Calculated properties

ordered BaSn0.5Ge0.5 [Amm2], +0.75% equibiaxial strain in (001) by r2SCAN → cell volume per atom 37 Å³/atom
Nb2TiSiC4 [P3m1], +3% shear strain between [1-100] and [0001] by PET-OMat-S (machine-learned potential) (remark: without LO-TO splitting) → highest-frequency Γ mode without LO–TO splitting 696 cm⁻¹
Hg2BC2 [I4/mmm] by HSE06 → heat of formation 1.3 eV per atom
Ti2RhPtPb2 [P-6m2] by HSE06 → heat of formation -0.4 eV per atom